At the LAK on r2SCAN geometries level, an In atom (bonded to 5 O; 3.76 Å from the defect) at an O vacancy (charge +2; the missing O was bonded to 2 Ga and 2 Zn; nearest metals Ga at 2.1 Å, Zn at 2.2 Å, Zn at 2.3 Å, Ga at 2.3 Å and In at 3.4 Å) in amorphous InGaZnO4 (cooled at 3 K/ps) (remark: such values missed their lab check, which had only other elements; a learned potential made the glass) shows a quadrupole coupling C_Q of ¹¹⁵In of -275 MHz.